Simulation summary

Task: estimate the r²SCAN result for MnMo (space group P4/nmm) (on the lattice of MnCr).
Answer: computed E_gap 0.00 eV